- SrNi2As2 (space group I4/mmm, #139), -1.5% biaxial strain parallel to (100): HSE12s volume 16.9 Å^3/atom
- Ta2CrIr (space group P4/mmm, #123): AM05 DOS near E_F (about ±0.2 eV) 0.704 states/eV per atom, average v_F 3.813 10⁵ m/s
- Li2SiF6 (space group P-31m, #162): r2SCAN volume 9.0 Å^3/atom
- Nb3C2 (space group P4/mbm, #127): HSE06 volume 11.9 Å^3/atom
- white tin (Sn): HSE06 lowest zone-center optical phonon frequency (negative if imaginary) 47.35 cm⁻¹
- ordered Y2Se0.5S1.5Te (space group C2, #5): SevenNet-l3i5 (machine-learned potential) Hill-averaged shear modulus G_H 19.05 GPa, modulus of elasticity (Hill average) 49.67 GPa, max. Γ phonon freq. (computed cell) 297.1 cm⁻¹, mixing energy relative to Y2Se2Te and Y2S2Te in the Immm structure 4.272 meV/atom, Poisson's ratio (Voigt–Reuss–Hill average) 0.303, v_L (polycrystal) 4.013 km s⁻¹
- Au2TiF6 (space group P-31m, #162): r2SCANh theoretical electronic band gap 1.77 eV
- Ca3W2N6 (space group I4/mmm, #139): MS2 DOS near E_F (about ±0.4 eV) 0.089 states/eV per atom
- Pd2Si3 (space group P63/mmc): HSE06 theoretical electronic band gap 0.00 eV
- SrPb5S6 (space group C2/m, #12): PBEsol (remark: doubtful) static ε_r 78.2
- LaInF6 (space group Fm-3m, #225), -1% biaxial strain parallel to (001): WC volume 20.8 Å^3/atom
- NbSi3CGe3 (space group Pmm2): r2SCAN DOS near E_F (about ±0.2 eV) 0.414 states/eV per atom
- Pb2Zn2S3Te (space group Pm): r2SCAN+rVV10 electron effective mass m* 0.46 m0
- Sc4As3N (space group Pm-3m, #221): HSE06 (remark: doubtful: it includes the strain energy of another functional's geometry) heat of formation -1.36 eV per atom
- AgSn3 (space group P4/mmm): PBEsol (remark: doubtful) crystal density 8.076 g/cm3, lattice parameter along the a axis 3.231 Å, lattice constant c 9.138 Å
- Ba2CdS3 (space group Immm, #71): MACE-MPA-0 (machine-learned potential) (remark: without LO-TO splitting) highest optical phonon frequency at Γ 232 cm⁻¹
- ZrTi3N4 (space group Pmmm): PBEsol heat of formation -1.88 eV per atom
- BN (space group F-43m, #216): r2SCAN lattice parameter along the a axis 3.613 Å, crystal density 3.494 g/cm3, mean NN distance 1.565 Å, mean nearest-neighbour (NN) distance of boron for a coordination number of 4 1.565 Å; vs experiment: a = 3.615 Å (zinc blende, high-pressure form), density 3.45 g/cm³ (zincblende, 298 K)
- ordered Mg0.5Zn0.5Te (space group R3m, #160): PBEsol on HSE06 bands with spin–orbit coupling electron mobility (directional average, 300 K) 674.8 cm²/(V s), μ_e,ab (300 K) 733.2 cm²/(V s), mobility of electrons parallel to the c axis at T = 300 K 557.9 cm²/(V s), hole mobility at 300 K averaged over x, y and z 65.48 cm²/(V s), hole mobility within the (001) plane at 300 K 76.59 cm²/(V s), μ_h (∥ c, 300 K) 43.24 cm²/(V s)
- BeZn3Te4 (space group P-4m2), -2.4% biaxial strain in the (100) plane: HSE06 theoretical electronic band gap 2.38 eV
- Mg2CuInSe4 (space group I-42m, #121): DSH theoretical electronic band gap 2.56 eV
- PtMn3B2 (space group Fmm2, #42): PBEsol (remark: without LO-TO splitting) highest optical phonon frequency at Γ 562 cm⁻¹
- Ti2MoGa2 (space group C2/m, #12): r2SCAN average Ga-site bond length (12 nearest neighbors) 2.819 Å
- CaCoMnGe2 (space group I-4m2, #119), +0.5% biaxial strain parallel to (001): r2SCAN (remark: without LO-TO splitting) highest optical phonon frequency at Γ 247 cm⁻¹